DFT results

hybrid DFT (HSE06) run on SrSi4O9 (C2) finished: computed direct gap E_g^dir = 6.61 eV
hybrid DFT (HSE06) run on Na2PbS2 (P-3, #147) finished: computed direct gap E_g^dir = 2.42 eV, computed band gap with SOC = 2.17 eV
DD-RSH-CAM with spin-orbit coupling run on O4PTl3 (P6_3, #173) finished: computed energy gap = 3.66 eV
r2SCAN+rVV10 run on Bi2Cs2HgIn (Ibam, #72) finished: ΔE_f = -0.43 eV atom⁻¹